First-principles data

Formula & Space group & System & Functional & Remark & Result \\
\hline
K2HfCl2I4 & C2/m & +2.4% uniaxial strain along [001], other dimensions held & DFT-r2SCAN & - & theoretical E_g (direct) 2.565 eV \\
ordered AlSb0.5As0.5 & No. 123 & +2.4% [110] uniaxial strain, lateral dimensions fixed & DFT-HSE06 & - & theoretical E_gap 0.00 eV \\
Ag3 Ga1 & No. 221 & - & DFT-HSE06 & without LO-TO splitting & highest-frequency Γ mode without LO–TO splitting 154 cm⁻¹ \\
Cu2 Ga2 Sc1 Zr1 & No. 187 & at the lattice parameters of YZrCu2Ga2 & DFT-r2SCAN & - & ρλ along the c-axis 16.83 10⁻¹⁶ Ω m² \\